{"formula": "Bi4PtTe3", "sg": "R3m", "case": "(10-17) surface", "xc": "r2SCAN+rVV10", "surface energy [J/m²]": 0.33}